VMoAu [C2/m, #12]; r2SCAN meta-GGA; electronic DOS at the Fermi energy: 0.53 per eV per atom
ScZr3Sn2 [P-4m2, #115]; r2SCAN meta-GGA; magnetic moment per atom: 0.00 μB per atom
Sc4RhPd2Ag [R-3m, #166]; r2SCAN meta-GGA; closest Sc–Rh contact distance: 2.76 Å; closest Sc–Pd contact distance: 2.77 Å; closest Sc–Ag contact distance: 2.90 Å
CaPdPt2B [P4/mmm, #123]; r2SCAN meta-GGA; Pd 4d orbital occupancy per atom: 9.4; palladium 4d band centre (filled states only, Fermi level at zero): -3.23 eV; Pt 5d orbital occupancy per atom: 9.0; platinum 5d band centre (filled states only, Fermi level at zero): -3.94 eV; B 2p orbital occupancy per atom: 2.7; boron 2p band centre (filled states only, Fermi level at zero): -5.19 eV
NiFeNbO4F2 [Pm, #6]; r²SCAN+U; average QTAIM atomic volume of Ni: 8.8 Å3; average QTAIM atomic volume of Fe: 7.7 Å3; average QTAIM atomic volume of Nb: 9.0 Å3; average QTAIM atomic volume of O: 12.7 Å3; average QTAIM atomic volume of F: 12.3 Å3
LaCuSnSe3 [P21/m]; r²SCAN+rVV10; G-modulus: 21.6 GPa; Young's modulus of elasticity: 55.9 GPa; Poisson's ratio: 0.29; ρ_calc: 5.96 g/cm3; bulk modulus B: 38.3 GPa; universal anisotropy index (5G_V/G_R + K_V/K_R − 6): 3.3
Co2C [Pnnm, #58]; r2SCAN meta-GGA; maximum ρλ over the transport axes: 29.5 ×10⁻¹⁶ Ω m²
Er2CoSi2 [C2/m, #12]; r2SCAN meta-GGA; 400–700 nm absorption cross section per volume of a sphere in water in the small-particle limit: 15 μm²/μm³; 700–1350 nm absorption cross section per volume of a sphere in water in the small-particle limit: 5.5 μm²/μm³
Ca4SnTe5 [I4/mmm, #139]; r²SCAN+rVV10; ΔE(VB1–VB2): 1.48 eV
La3Cu4Zn4 [Immm, #71]; r2SCAN meta-GGA; unscreened free-electron (Drude) plasma energy: 4.27 eV; lowest principal unscreened plasma frequency: 3.55 eV; lowest bulk plasmon energy: 12.11 eV; Q_LSP (−ε′/ε″) at 633 nm: 1.0; solar-weighted absorptance of an optically thick sample: 29 %; daylight transmittance of a 10 nm film: 36 %
Sr3Cu2Al9 [Immm, #71]; r2SCAN meta-GGA; imaginary part of the interband dielectric function at 3 eV: 15; imaginary part of the interband dielectric function at 5 eV: 4.4
Ca2YMg9 [R-3m, #166]; r2SCAN meta-GGA; lightness (L*): 85; CIE 1976 a* coordinate: -1; yellowness (b*): -2; chroma C*: 2
Sc2CuAl [Amm2]; r2SCAN meta-GGA; 400–700 nm absorption cross section per volume of a sphere in water in the small-particle limit: 25 μm²/μm³; 700–1350 nm absorption cross section per volume of a sphere in water in the small-particle limit: 5.4 μm²/μm³
Ti2AgN [R-3m, #166]; r2SCAN meta-GGA; ω_p: 2.62 eV; square root of the mean-square Fermi velocity: 3.89 ×10⁵ m/s; electrical resistivity times electron MFP: 29.8 ×10⁻¹⁶ Ω m²; minimum plasma energy ħω_p: 2.00 eV; maximum plasma frequency: 2.88 eV; product of resistivity and electron mean free path along the most favourable axis: 23.8 ×10⁻¹⁶ Ω m²
Au2ZrGe [P4/mmm]; r2SCAN meta-GGA; Bader partial charge averaged over Au sites: -0.55 e; Bader partial charge averaged over Zr sites: 1.66 e; Bader partial charge averaged over Ge sites: -0.55 e
C20H16Br2Fe2 [P21/c, #14]; r²SCAN+rVV10; closest C–H contact distance: 1.08 Å; nearest-neighbour C–C distance: 1.42 Å; closest C–Br contact distance: 1.89 Å; closest Fe–C contact distance: 2.00 Å